crystal; case; functional; remark; initial-state As 3d core-level binding energy shift relative to the pristine crystal for an atom 3.2 Å from the defect center [eV]; initial-state As 3d core-level binding energy shift relative to the pristine crystal for an atom 4.4 Å from the defect center [eV]; initial-state As 3d core-level binding energy shift relative to the pristine crystal for an atom 4.5 Å from the defect center [eV]; initial-state As 3d core-level binding energy shift relative to the pristine crystal for an atom 5.1 Å from the defect center [eV]; initial-state As 3d core-level binding-energy shift relative to the perfect crystal, averaged over 4 atoms 5.2 Å from the defect center [eV]; initial-state As 3d core-level binding energy shift relative to the pristine crystal for an atom 5.4 Å from the defect center [eV]
gallium monoarsenide; carbon-for-arsenic substitution neighboring an arsenic vacancy, defect charge of 0; r2SCAN; "such values missed their lab check; one k-point can split like atoms by about 0.3 eV"; 0.03; -0.11; 0.17; 0.07; -0.09; 0.17